According to r2SCAN, averaged at 300 K, CsBiO2 in C2/c, monoclinic has an average hole effective mass of 3.06 m_e. At the DFT (r2SCAN) level, CaRh6P4 in P-6m2, hexagonal shows a ΔHf of -0.92 eV/atom. At the DFT (r2SCAN) level, LiPdH2 in P4/mmm, tetragonal shows a phonon-limited resistivity along the most conductive direction at room temperature of 5.09 μΩ cm. At the r2SCAN+rVV10 level, CsNa2AsS4 in I-42m, tetragonal shows a calculated minimum direct band gap of 2.43 eV.